DFT results

| Compound | System | Theory | Remark | Mean ΔE_rxn from zero up to this coverage [eV] |
|---|---|---|---|---|
| initially bare Ge(100), with buckled dimers (p(2×2)), after adsorbing 6.3 O per nm² | reaction O(g) → O(surface), 1.28 nm² cell | r2SCAN+rVV10 | this method missed its lab check on metals; a rebuilt layer, which a real surface needn't reach | -5.60 |
| rearranged form of bare monoclinic HfO2(001), after replacing 11.4 O per nm² by 2 F each | reaction O(surface) + F2(g) → 2 F(surface) + 1/2 O2(g), 1.05 nm² cell | RPBE//r2SCAN+rVV10 | not checked against measurements; a rebuilt layer, which a real surface needn't reach | -4.31 |